Calculated properties

crystal & symmetry & case & method & remark & result & lab value \\
\hline
Si4 W3 Zr2 & C2/m & - & r2SCAN & - & lattice parameter a 12.87 Å; b-axis length 4.668 Å; lattice constant c 4.957 Å; mass density 9.854 g/cm^3; avg. NN distance r_NN 2.615 Å; angle β between the conventional lattice vectors a and c 106.7 degrees & - \\
As1 Ga1 In1 N1 & Pm & +1% biaxial strain in the (001) plane, other dimensions held & PBE & - & avg. NN distance r_NN 2.198 Å; minimum first-shell coordination distance d_min of In 2.190 Å; longest In–neighbour distance in the first coordination sphere 2.525 Å & - \\
Eu2 Ge2 Ru3 Si3 & Ibam & - & PBE+U & - & E_form -0.52 eV per atom & - \\
Bi2 Ca1 Mn1 & P4/nmm & +1.2% biaxial strain in the (100) plane & PBEsol & - & net spin moment 0.00 μB per atom & - \\
Hf1 O4 Sn1 & Cmmm & +1% uniaxial strain along [010] & PBEsol & - & hole effective mass m_h* harmonically averaged over directions 1.683 m_e; strain-induced change in total energy 1.409 meV/atom; stress along the uniaxial loading direction (positive for tension) 3.975 GPa & - \\
Al1 Ge1 Zr4 & P-6m2 & on the lattice of Zr4AlPb & PBE & - & average DOS within approximately ±0.2 eV of the Fermi level 0.842 states/eV per atom & - \\
spinel Ni2GeO4 & - & +1.6% biaxial strain in the (001) plane & r2SCAN & - & net spin moment 0.57 μB per atom & - \\
alpha-NaH2N & Fddd & - & mBJ & - & electron effective mass m* 0.62 m_e & - \\
ordered Ga0.5Al0.5Sb & P-4m2 & - & WC & - & calculated bandgap energy 0.42 eV & - \\
rhombohedral GeTe & - & - & PBE & - & C33 33.67 GPa; C44 23.79 GPa & - \\
Ca1 Mg1 S2 & R-3m & on the lattice of SrMgS2 & PBEsol & - & C33 98.39 GPa; C44 31.06 GPa; Poisson's ratio (Voigt–Reuss–Hill average) 0.215; polycrystalline longitudinal sound velocity 6.027 km s⁻¹; isotropic aggregate V_S 3.631 km s⁻¹; Debye temperature from elastic wave velocities 428.3 K & - \\
ordered Ga0.5Al0.5As & P3m1 & - & PBEsol & - & atomic volume 23.0 Å³/atom & - \\
Ge3 Mn1 Te4 & Cmmm & - & MACE-MPA-0 (machine-learned potential) & - & E_form -0.11 eV per atom & - \\
antifluorite Rh2P & - & - & PBE & - & average DOS within approximately ±0.2 eV of the Fermi level 0.335 states/eV per atom; Fermi-surface average of v_F 8.179 10⁵ m/s & - \\
Hf1 Mg4 O8 Si1 & C2/m & at 8 GPa & PBE & doubtful & hole effective mass m_h* harmonically averaged over directions 3.344 m_e & - \\
cubic GaN & - & at 6 GPa & GW (G0W0 from PBE) & - & calculated bandgap energy 2.98 eV & GaN (zincblende, F-43m) at ambient pressure: band gap = 3.3 eV (0 K) \\